Calculations on one NH3 molecule in amorphous SiO2 (at one cell's lowest site, centred 2.48 Å from the nearest atom of the undisturbed glass, closest contact N to Si 2.02 Å) with rev-vdW-DF2 on r2SCAN+rVV10 geometries (remark: not checked against measurements; a learned potential made the glass) yield an energy of solution from the gas phase (negative if energetically favourable) of -0.84 eV. Calculations on the reaction Si(CH3)(N(C(CH3)(NCH(CH3)2))(CH(CH3)2))* → SiN(C(CH3)(NCH(CH3)2))(CH(CH3)2)* + CH3* on Cu(111) with harmonic transition-state theory on optB88-vdW//rev-vdW-DF2 (remark: the same calculation in rev-vdW-DF2 missed its lab check on barriers) yield a log10 of the rate constant of the forward reaction in s⁻¹ at 200 °C of -1.0, a log10 of the rate constant of the forward reaction in s⁻¹ at 300 °C of 1.4, a log10 of the rate constant of the forward reaction in s⁻¹ at 400 °C of 3.1 and a log10 of the backward rate constant in site⁻¹ s⁻¹ at 300 °C and unit coverages of 8.1. With HSE06 on r2SCAN geometries, we obtain for an O atom (bonded to 3 In and 2 Zn; to 2 In and 2 Zn without the defect; 3.41 Å from the defect) at an O vacancy holding one H (charge +1; as H on metal; the missing O was bonded to 4 In; nearest metals In at 2.1 Å, In at 2.2 Å, In at 2.2 Å, In at 2.4 Å and Zn at 3.5 Å) in a-InZnO (In:Zn = 1:1) (remark: such values missed their lab check; a learned potential made the glass) a ¹⁷O quadrupolar coupling constant C_Q of -2.30 MHz. Calculations on substitutional N on the O site in amorphous In-Ga-O (In:Ga = 1:1) (O site with bonds to Ga (1.88, 1.93 Å) and In (2.17 Å) before defect formation, ε$_F$ at the CBM, μ = ½E(N$_2$) and ½E(O$_2$)) with DD-PBE0 (remark: a learned potential made the glass; not checked against measurements, and a related check on crystals missed; a single hole may be bound too weakly; one site in one model) yield an E$_{form}$, charge state 0 of 4.98 eV. Calculations on a lithium atom occupying a zinc lattice site next to a tungsten atom occupying an indium lattice site in indium gallium zinc oxide [No. 10] (no cation disorder, lowest-energy defect geometry at each charge) with DD-r2SCAN (remark: its two charges lie on unlike sites or axes; not checked against measurements) yield a (2+/+) CTL above the VBM of 2.65 eV, a dε(+2/+1)/dP, referenced to the VBM of -39 meV/GPa and a pressure coefficient of the (+2/+1) transition level relative to the conduction band, as depth below the CBM of 62 meV/GPa. Calculations on the etch step (*N)2SnF2 + H2O(g) → (*N)SnF2(OH) + *NH (H2O breaking the Sn-N back bond; once the site has reacted with 1 HF; Sn in place of the reacting Si atom; the site also has a dative bond to *NH2) on β-phase Si$_3$N$_4$ (0001) surface functionalized with NH$_2$ at 6.0 groups/nm² and NH at 6.0 groups/nm² (simulation box with 1.50 nm² in-plane area) with transition-state theory on HSE06-D3(BJ)//r2SCAN+rVV10 (remark: r2SCAN+rVV10 missed its lab check on barriers; a higher saddle may lie on the way) yield a log10 reaction rate (s⁻¹ per free site, from gas, 1 Torr, 25 °C) of -10.0, a log10 reaction rate (s⁻¹ per free site, from gas, 1 Torr, 250 °C) of -5.1, a log10 reaction rate (s⁻¹ per free site, from gas, 1 Torr, 600 °C) of -2.4, a log10 of the rate constant in s⁻¹ for reaction from the adsorbed state at 25 °C of -8.9, a log10 of the rate constant in s⁻¹ for reaction from the adsorbed state at 250 °C of -0.2 and a log10 of the rate constant in s⁻¹ for reaction from the adsorbed state at 600 °C of 4.4. Calculations on the gas-phase dissociative electron attachment e⁻ + GaMe3(PMe3) → GaMe3⁻ + PMe3 with PBE0-D3(BJ)//ωB97X-D3(BJ) (remark: not checked against measurements) yield a 0 K thermochemical limit for the reaction of 0.95 eV. With r2SCAN+rVV10, we obtain for the polar Pca2₁ phase of ZrO$_2$ with 6.25 cat.% Gd and compensating vacancies on 1.56% of O sites (biaxially strained (0%) (111) film, single Zr$_{30}$Gd$_2$O$_{63}$ SQS, coherent polarization reversal, O-crossing path through Pbcm (cation planes traversed)) (remark: this method missed its lab check; real films switch at far lower fields) an intrinsic coercive field from max. dE/dP along the path, forward switching of 15.3 MV/cm and an intrinsic switching field from the maximum slope of the energy path, backward of 14.1 MV/cm. With r2SCAN+rVV10, we obtain for atomic O adsorbed on Si0.5Ge0.5(100), with OH on each dimer's Si and H on its Ge, on alternate sides of the row (coverage of 0.82 nm⁻²) (remark: not checked against measurements; one random arrangement of the alloy; a bond of the surface opens) an E$_{slab}$+ads − E$_{slab}$ − E$_{ads}$,free of -6.74 eV and an adsorption energy with respect to 1/2 O$_2$(g) of -3.91 eV. Calculations on the I1 stacking fault on (0001) in Hf [P63/mmc] (under 2% tensile biaxial strain in the plane) with RPBE on r2SCAN geometries (remark: not checked against measurements) yield a planar fault energy of 181 mJ/m². With r2SCAN+rVV10, we obtain for RuCp2 adsorbed on hydroxylated wurtzite ZnO(10-10), with 3.0 terminal OH, 3.0 bridging OH and 3.0 H2O per nm² (molecular adsorbate, areal density 0.75 nm⁻²) a d$_{min}$(Ru_ads···H_surf), nonbonded of 2.98 angstrom and a largest Ru-C bond length change, adsorbed minus free molecule of 0.017 angstrom. Calculations on Br atom transfer from adsorbed SiHBr$_2$ to the Si-terminated (112) surface of tetragonal MoSi$_2$, leaving SiHBr* with optB88-vdW//rev-vdW-DF2 (remark: the same calculation in rev-vdW-DF2 missed its lab check; the saddle is mainly another motion than the bond's breaking) yield an activation energy from the adsorbed reactant of 0.25 eV. With rev-vdW-DF2, we obtain for Ru(10-11) with adsorbed CH$_2$CCH$_2$ (remark: this method missed its lab check on binding energies) a harmonic ΔG$_{ads}$ at 200 °C, 10 Pa of -1.65 eV, a harmonic ΔG$_{ads}$ at 300 °C, 10 Pa of -1.38 eV and a harmonic ΔG$_{ads}$ at 400 °C, 10 Pa of -1.11 eV. With vdW-DF2, we obtain for TDMAHf on a bare palladium (111) surface (molecular adsorbate, areal density 0.95 nm⁻²) a shortest bond length between an Hf atom of the adsorbate and an Pd atom of the surface of 2.89 angstrom. Calculations on an In atom (bonded to 5 O and 1 H; to 6 O without the defect; 2.13 Å from the defect) at an O vacancy holding one H (charge +1; as H on metal; the missing O was bonded to 3 In and 1 Zn; nearest metals Zn at 1.8 Å, In at 2.1 Å, In at 2.3 Å, In at 2.6 Å and In at 3.4 Å) in a-InZnO (In:Zn = 2:1) with LAK on r2SCAN geometries (remark: such values missed their lab check, which had only other elements; a learned potential made the glass) yield a ¹¹⁵In quadrupolar coupling constant C_Q of 280 MHz. With RPBE//r2SCAN+rVV10, we obtain for the ligand transfer Cl* + CF3COOH → CF3COO* + HCl, which hands CF3COO to a top Ni atom (originally bonded to 5 Cl) on NiCl$_2$(10-14) (periodic surface cell, 1.44 nm² in area) (remark: not checked against measurements) an adsorption energy E$_{ads}$ prior to reaction, with negative values for exothermic adsorption of -0.21 eV, a ΔE$_{rxn}$ (separated reactants → separated products) of 0.68 eV, a reaction energy to the adsorbed products, referenced to the separated reactants, excluding desorption of 0.91 eV, an E$_{des}$ of the gaseous product of -0.24 eV and an E$_{rxn}$ for the most stable form of the surface found, isolated reactants to isolated products of 0.78 eV. Calculations on SiCl$_2$/PtSi(011), Si-terminated, axes b < a < c with detailed balance with unit sticking on optB88-vdW//rev-vdW-DF2 (remark: the same calculation in rev-vdW-DF2 missed its lab check on binding energies) yield a log10(k$_{des}$/s⁻¹) at 200 °C of -4.5, a log10(k$_{des}$/s⁻¹) at 300 °C of -0.7 and a log10(k$_{des}$/s⁻¹) at 400 °C of 1.8. With r2SCAN with HSE06 band edges, we obtain for a ruthenium atom occupying a hafnium lattice site in o-hafnium(IV) oxide [No. 29] a minimum stable charge q$_{min}$ of -4 e. Calculations on SiHF$_3$(a) → SiF$_3$(a) + H(a) on the Mo(111) facet with harmonic transition-state theory on rev-vdW-DF2 (remark: this method missed its lab check on barriers; it probably has a faster way to split; no saddle was found on the path) yield a log10 of the rate constant of the forward reaction in s⁻¹ at 200 °C of 12.4, a log10 of the rate constant of the forward reaction in s⁻¹ at 300 °C of 12.6, a log10 of the rate constant of the forward reaction in s⁻¹ at 400 °C of 12.8, a log10 of the backward rate constant in site⁻¹ s⁻¹ at 300 °C and unit coverages of -3.2 and a log10 of the reactive sticking coefficient at 300 °C of -0.4. Calculations on GaN (space group P63mc) doped with 1.2×10²¹ cm⁻³ Ge (2.78% of the Ga sublattice) (regularly spaced neutral dopants, constrained to the pristine r2SCAN cell) with r2SCAN meta-GGA (remark: not checked against measurements) yield a Δ(E$_F$ − E$_{CBM}$) on switching on spin-orbit coupling for the pristine host in the rigid-band approximation (RBA) at the same n-type carrier density of 0.000 eV. Calculations on the isolated neutral Kr–Ag diatomic system (putative electronic ground state) with scalar-relativistic r2SCAN yield an E$_{HOMO}$ at R = 2.2 Å of -3.93 eV, an E$_{HOMO}$ at R = 2.4 Å of -4.10 eV, an E$_{HOMO}$ at R = 2.6 Å of -4.28 eV, an E$_{HOMO}$ at R = 2.8 Å of -4.44 eV and an E$_{HOMO}$ at R = 3 Å of -4.58 eV. Calculations on the reaction Br* + H* → HBr(g) (recombinative desorption) at two bonded surface atoms (Si-Br and C-H) on otherwise H-covered (11-20) surface of 4H-SiC (slab model with a 1.07 nm² lateral cell) with r2SCAN+rVV10 (remark: the saddle may be that of another motion) yield a net charge of the reacting C atom from Bader analysis of the transition state of -2.78 e, a net charge of the reacting Si atom from Bader analysis of the transition state of 2.73 e, a net charge of the reacting H atom from Bader analysis of the transition state of 0.16 e and a net charge of the reacting Br atom from Bader analysis of the transition state of -0.10 e. Calculations on a Zn atom (bonded to 4 O at 1.91 to 2.13 Å) in amorphous In-Ga-Zn oxide (In:Ga:Zn = 1:3:6) (defect-free, quenched sample 1) with LAK on r2SCAN geometries (remark: such values missed their lab check; a learned potential made the glass) yield a QCC C_Q for Zn-67 of 30.3 MHz. With HSE06-D3//r2SCAN+rVV10, we obtain for C$_2$H$_6$ adsorbate on Si(111) with a complete Si–H termination layer (molecular adsorbate, areal density 0.87 nm⁻²) (remark: not checked against measurements) an E$_{slab}$+ads − E$_{slab}$ − E$_{ads}$,free of -0.20 eV. Calculations on the lithium interstitial in alpha-tin(II) oxide [No. 129] with DD-RSH-CAM yield a shortest Li–O bond length, q = +1 of 2.14 angstrom. With RPBE//rev-vdW-DF2, we obtain for the reaction NH3* → NH2* + H* on Si-terminated TiSi(210) (axes b < c < a) (remark: not checked against measurements) a reaction energy with each species adsorbed separately of 0.43 eV. With harmonic transition-state theory on optB88-vdW//rev-vdW-DF2, we obtain for bond cleavage in Mo(NH)F$_6$* yielding Mo(NH)F$_5$* and F* on the Mo/N-terminated (001) facet of β-phase Mo$_2$N (remark: the same calculation in rev-vdW-DF2 missed its lab check on barriers) a log10 of the rate constant of the forward reaction in s⁻¹ at 200 °C of 11.3, a log10 of the rate constant of the forward reaction in s⁻¹ at 300 °C of 11.6, a log10 of the rate constant of the forward reaction in s⁻¹ at 400 °C of 11.8 and a log10 of the backward rate constant in site⁻¹ s⁻¹ at 300 °C and unit coverages of -0.7. Calculations on a freestanding (101)-oriented Hf$_{0.5}$Zr$_{0.5}$O$_2$ thin film 8 cation layers thick, cut from the ferroelectric orthorhombic Pca2_1 phase (polar along c, Hf and Zr ordered in alternate layers, positive face with 1 adsorbed H$_2$O minus 1 H⁺, negative face with 1 adsorbed H$_2$O plus 1 H⁺, all per 37 Å²) with r2SCAN+rVV10 (remark: not checked against measurements) yield a bulk-referenced out-of-plane strain between cation planes 7 and 8 (labeled from the face with positive bound polarization charge) of -4.6 %. Calculations on Zr (hcp) bicrystal with a (11-26) symmetric tilt boundary, rotation axis [1-100] with r2SCAN meta-GGA (remark: not checked against measurements) yield a Griffith work of fracture of the perfect crystal on the boundary planes of 3.86 J/m^2. Calculations on the gas-phase reaction BMeCl2 → BCl2 + Me with a collision-limit estimate on PBE0-D3(BJ) (remark: not checked against measurements) yield a log10 k$_∞$ (s⁻¹), upper bound, 200 °C of -29.4, a log10 k$_∞$ (s⁻¹), upper bound, 300 °C of -21.1 and a log10 k$_∞$ (s⁻¹), upper bound, 400 °C of -15.2. With DFT (PBEsol), we obtain for the band of the bend of NH bonded to three Al (the higher in wavenumber of 2 such; one mode per cell) at the reacting site before the step N-H* + Hf(NEtMe)4 → N-Hf(NEtMe)3* + HNEtMe on AlN(10-10) surface with each top-layer Al capped by one NH$_2$ and each top-layer N by one H (computational cell 0.9 nm² in area) (remark: not checked against measurements; rough, from few k-points) an infrared intensity per cell, sum of the two in-plane polarizations of 120 km/mol. Calculations on SiSiSi(a) → Si$_2$(a) + Si(a) on the Rh(211) facet with harmonic transition-state theory on RPBE//rev-vdW-DF2 (remark: an adsorbate's atoms are at most weakly bonded to each other; the barrier may be too low, as DFT didn't follow the whole path) yield a log10 of the rate constant of the forward reaction in s⁻¹ at 200 °C of 7.1, a log10 of the rate constant of the forward reaction in s⁻¹ at 300 °C of 8.1, a log10 of the rate constant of the forward reaction in s⁻¹ at 400 °C of 8.8 and a log10 of the backward rate constant in site⁻¹ s⁻¹ at 300 °C and unit coverages of 6.1.